First-principles data

crystal; case; functional; remark; result
a-SiO2 surface at a coverage of 4.1 F nm⁻²; "etch step (*O)SiF3 + HF(g) + NH3(g) → *OH + NH3(g) + SiF4(g) (HF breaking the last Si-O back bond, with NH3 as the proton's relay; once the site has reacted with 2 HF), at the silicon atom originally bound to fluorine at 1.56, 1.57 and 1.57 Å and to oxygen at 1.60 Å, with the 1.60 Å bond being cleaved, 1.45 nm² slab model"; HSE06-D3(BJ)//r2SCAN+rVV10 with a CCSD(T) cluster correction; "not checked against measurements; one patch of a glass that a learned potential made; one site of one small amorphous model; the surface is metastable, as it has a lower form"; "reaction energy (from the separated reactants to the separated products) 0.01 eV; reaction energy (from the separated reactants to the adsorbed products, before desorption) -0.66 eV; desorption energy of both gaseous products 0.67 eV"
CHCCHC* → CCHCC* + H* on Al/Cu-terminated θ-CuAl2(101); -; rev-vdW-DF2; not checked against measurements; reaction energy (each species adsorbed separately) 0.47 eV
reaction Zr(CH3O)(MeCp)(CH3)* → Zr(MeCp)(CH3)* + CH3O* on Al-terminated D023-ZrAl3(110); -; RPBE//rev-vdW-DF2; this method puts whole depositions too far uphill; reaction energy (each species adsorbed separately) -0.42 eV
the reaction Al(dmap)Cl* → AlCl* + dmap* on Al-terminated NiAl(100); dmap: 1-dimethylamino-2-propoxide; optB88-vdW//rev-vdW-DF2; this method puts whole depositions too far uphill; reaction energy (each species adsorbed separately) -0.20 eV
reaction Mo(Cp)* → Mo* + (Cp)* on Mo/Si-terminated tetragonal MoSi2(110); -; optB88-vdW//rev-vdW-DF2; this method puts whole depositions too far uphill; reaction energy (each species adsorbed separately) 1.78 eV
the reaction H2* → 2 H* on Al-terminated RuAl(100) precovered with 3.7 N(CH3)2 per nm²; 1.07 nm² cell; rev-vdW-DF2; "not checked against measurements; the layer rearranges into a lower form than its reference; the layer has a lower arrangement that the search missed"; reaction energy (each species adsorbed separately) -0.39 eV
reaction Al(iPr-amd)Cl2* → AlCl2* + iPr-amd* on Al/Cu-terminated η2-CuAl(001) (axes b < c < a); iPr-amd: N,N'-diisopropylacetamidinate; r2SCAN+rVV10//rev-vdW-DF2; this method puts whole depositions too far uphill; reaction energy (each species adsorbed separately) -0.04 eV
H2O* + Cl* -> HCl* + OH* step on the Al-terminated Ni2Al3(10-11) slab; -; optB88-vdW//rev-vdW-DF2; not checked against measurements; reaction energy (each species adsorbed separately) 0.67 eV
bond cleavage in HCOOH* to yield CHOH* and O* on Mo(110) with an acetylacetonate adlayer of 2.3 ligands nm⁻²; 1.75 nm² cell, acac: acetylacetonate; rev-vdW-DF2; "not checked against measurements; the layer has a lower arrangement that the search missed"; reaction energy (each species adsorbed separately) -1.51 eV
La2O3 (0001) (hexagonal, hydroxylated, 10.0 OH/nm²); reaction OH* + aniline → NHPh* + H2O (surface group's replacement), surface supercell of 1.20 nm²; RPBE//r2SCAN+rVV10; not checked against measurements; reaction energy (from the separated reactants to the separated products, at the best site found) 0.92 eV
reaction Si3H8* → SiH3SiH2* + SiH3* on Si-terminated IrSi(011) (axes b < a < c) precovered with 2.5 CH2CHCH2 per nm²; A = 1.57 nm²; r2SCAN+rVV10//rev-vdW-DF2; "not checked against measurements; it may split as it lands"; reaction energy (each species adsorbed separately) -3.34 eV
cleavage of iodine from surface-bound SiF2I, with SiF2 and I both staying adsorbed, on Mo5Si3(110) terminated by silicon; -; RPBE//rev-vdW-DF2; not checked against measurements; reaction energy (each species adsorbed separately) -0.98 eV
reaction HfCp2Cl2* + H* → HfCpCl2* + CpH* on Si-terminated HfSi(210) (axes b < c < a); -; RPBE//rev-vdW-DF2; this method puts whole depositions too far uphill; reaction energy (each species adsorbed separately) 0.02 eV
loss of one H atom from adsorbed N2H4 to the Ir(111) surface, leaving NH2NH* and H*, at a chlorine precoverage of 7.8 atoms per nm²; A = 1.03 nm²; optB88-vdW//rev-vdW-DF2; "not checked against measurements; the layer rearranges into a higher form than its reference, and a lower one may exist; the search may have missed a lower arrangement of the layer"; reaction energy (each species adsorbed separately) 0.83 eV
surface reaction CHCHCHC(ads) + O(ads) → CCHCHC(ads) + OH(ads) on Rh(100); -; RPBE//rev-vdW-DF2; not checked against measurements; reaction energy (each species adsorbed separately) -0.51 eV
hydroxylated monoclinic ZrO2 (-111) with a bridging OH density of 4.5 nm⁻²; reaction O-H* + AlCl3 → O-AlCl2* + HCl (first ligand exchange), simulation cell of area 1.33 nm²; HSE06-D3(BJ)//r2SCAN+rVV10; not checked against measurements; reaction energy (from the separated reactants to the separated products) -2.44 eV
otherwise clean AlSb(110); reaction CH3* + H* → CH4(g) (recombinative desorption) at two bonded surface atoms (Al-CH3 and Sb-H), 1.61 nm² cell; r2SCAN+rVV10; not checked against measurements; "reaction energy (to the separated products) -0.09 eV; reaction energy (to the adsorbed products, before desorption) -0.27 eV; desorption energy of the gaseous product 0.18 eV"
a-Al2O3 surface at a coverage of 7.2 F nm⁻²; etch step *AlF + *O + HF(g) + H2O(g) → *AlF-F + *O-H + H2O(g) (HF splitting its H-F bond over AlF and O, with H2O as the proton's relay), site of one Al bound at the start to F at 1.78 Å plus O at 1.80, 1.88, 1.88 and 1.88 Å, in a 1.11 nm² cell; HSE06-D3(BJ)//r2SCAN+rVV10; "not checked against measurements; a surface atom is also pulled from its site; one patch of a glass that a learned potential made; one site of one small amorphous model; the surface is metastable, as it has a lower form"; "reaction energy (from the separated reactants to the separated products) -1.28 eV; reaction energy (from the separated reactants to the adsorbed products, before desorption) -2.16 eV; desorption energy of the gaseous product 0.88 eV"
CHCHCCH* → C2H2* + CHC* on Hf/N-terminated HfN(100); -; rev-vdW-DF2; not checked against measurements; reaction energy (each species adsorbed separately) 0.76 eV
Si(110), with one H on each top Si atom; "etch step (*Si)Si(OH)3 + HF(g) → *SiH + SiF(OH)3(g) (HF breaking the last Si-Si back bond; once the site has reacted with 2 H2O), 1.25 nm² cell"; r2SCAN+rVV10; "not checked against measurements; may include the relief of strain in an etched pit"; "reaction energy (from the separated reactants to the separated products) -2.93 eV; reaction energy (from the separated reactants to the adsorbed products, before desorption) -3.24 eV; desorption energy of the gaseous product 0.31 eV"
glassy Na2Si2O5; reaction Si-O + HF → Si-F + H-O of one molecule with one Si-O bond, at one 1.58 Å bond picked for a low product, with the attacked Si bonded to 4 O, and the leaving O to 1 Si and 3 Na at angles of 98°, 104° and 114° to the bond; r2SCAN+rVV10; "this method missed its lab check on reaction energies; a learned potential made the glass; other bonds change too; the search is unsure in glasses with a metal; the molecule splits at another bond first; the attacked bond doesn't fully break"; reaction energy (from the free gas and the empty glass, negative if favourable) -1.46 eV
otherwise clean 2×1 surface of fully strained Si0.5Ge0.5(001) on Si, in-plane strain −2.0%; "reaction SiH2CH3* → SiH2* + CH3* (decomposition of an adsorbed fragment; the group's CH3 moves to a surface Si atom that is two bonds from its site, and its Si atom bonds to a surface Ge atom that is two bonds from its site) at the two atoms of one dimer (Si-SiH2CH3 and Si-H), surface supercell of 2.36 nm²"; HSE06-D3(BJ)//r2SCAN+rVV10; "not checked against measurements; one random arrangement of the alloy; the reference surface relaxed to a lower form"; reaction energy (to the product, at the best site found) -0.39 eV
reaction Co(tmeda)Cl* → CoCl* + tmeda* on Co/Si-terminated CoSi2(110); tmeda: tetramethylethylenediamine; rev-vdW-DF2; this method puts whole depositions too far uphill; reaction energy (each species adsorbed separately) -0.68 eV
reaction SiH2Cl2* → SiHCl2* + H* on Si-terminated PtSi(011) (axes b < a < c) precovered with 3.8 CH3 per nm²; A = 1.58 nm²; optB88-vdW//rev-vdW-DF2; not checked against measurements; reaction energy (each species adsorbed separately) -1.23 eV
glassy Ta3N5; reaction Ta-N + H2S → Ta-SH + H-N of one molecule with one Ta-N bond, for cleavage of one 1.94 Å bond chosen for its low final-state energy, with attack on Ta bound to 5 N and the leaving N bridging 3 Ta at 100° and 102° to the cleaved bond; PBE0-D3(BJ) on r2SCAN+rVV10 geometries; "the same calculation in r2SCAN+rVV10 missed its lab check on reaction energies; a learned potential made the glass; other bonds change too; the search is unsure in glasses with a metal; the molecule falls apart with no barrier; the attacked bond doesn't fully break"; reaction energy (from the free gas and the empty glass, negative if favourable) -0.75 eV
HI* → H* + I* on Cl-precovered Ru(0001) (6.9 Cl/nm²); A = 1.02 nm²; r2SCAN+rVV10//rev-vdW-DF2; not checked against measurements; reaction energy (each species adsorbed separately) -1.36 eV
bare rutile TiO2(110); "etch step *OH + *OH → *O + H2O(g) (H2O forming from OH and a neighbouring OH; once the site has reacted with 2 HCl), 1.15 nm² cell"; ωB97M-V//r2SCAN+rVV10; "not checked against measurements; other bonds change too; sensitive to the slab's thickness; the initial surface may have a lower form"; reaction energy (to the separated products, at the best site found) 1.60 eV
the reaction cyclo[CCCHCHCH]* → CCHCHCHC* on Pt(111); -; RPBE//rev-vdW-DF2; not checked against measurements; reaction energy (each species adsorbed separately) -1.26 eV
the reaction Ta(CH3OH)(CH3O)2N* → Ta(CH3O)2N* + CH3OH* on N-terminated ε-TaN(10-11); -; RPBE//rev-vdW-DF2; this method puts whole depositions too far uphill; reaction energy (each species adsorbed separately) -0.74 eV
dissociation of adsorbed SiH3SiH2SiH2 to adsorbed SiH3SiH2 and SiH2 on Sc/Si-terminated ScSi(010) (c < a < b setting); -; RPBE//rev-vdW-DF2; "not checked against measurements; an adsorbate has partly split"; reaction energy (each species adsorbed separately) -0.51 eV
fluorinated β-Ga2O3(010), with 11.6 F per nm²; ligand transfer F* + SiHCl(CH3)2 → Cl* + SiHF(CH3)2, which hands Cl to a top Ga atom (originally bonded to 3 F and 2 O), 1.37 nm² cell; rev-vdW-DF2//r2SCAN+rVV10; "not checked against measurements; the ligand ends on another atom; the surface is metastable, as it has a lower form"; reaction energy (from the most strongly bound state found to the separated products) 0.92 eV
amorphous HfAl2O5; reaction Hf-O + H2 → Hf-H + H-O of one molecule with one Hf-O bond, at one 2.09 Å bond picked for a low transition state, with the attacked Hf bonded to 6 O, and the leaving O to 2 Al and 1 Hf at angles of 99° and 111° to the bond; r2SCAN+rVV10; "this method missed its lab check on reaction energies; a learned potential made the glass; other bonds change too; the search is unsure in glasses with a metal; the attacked bond doesn't fully break"; reaction energy (from the free gas and the empty glass, negative if favourable) 0.97 eV